Simulation summary

Q: What does hybrid DFT (HSE06) give for CeY2In3 [P4/mmm]?
A: The mean density of states in a window of roughly ±0.4 eV centred on EF is 0.506 states/eV per atom, the spin polarisation of the electronic states near the Fermi level is 1.09 % and the largest atomic spin magnetic moment is 1.276 Bohr magnetons.

Task: estimate the DFT (PBEsol) result for BiAgSr2 [Fm-3m, No. 225] (remark: without LO-TO splitting).
Answer: highest optical phonon frequency at Γ 114 cm^-1

Task: estimate the DFT (r2SCAN) result for the (0 0 1) surface of Mo3Ge2Si4 [I4/mmm, No. 139] (film thickness 11.9 Å).
Answer: mean density of states in a window of roughly ±0.2 eV centred on EF 0.393 states/eV per atom

Task: estimate the DFT (r2SCAN) result for a substitutional Ni impurity at the Pt site (site 4 of 7) in Cu5Pt7 [P4mm, No. 99] (14.3% Ni doping).
Answer: a-axis length 2.750 angstrom, unit-cell edge length c 21.22 angstrom, average nearest-neighbor distance at the 12-coordinate dopant site 2.600 angstrom and relative change in volume per atom -2.729 %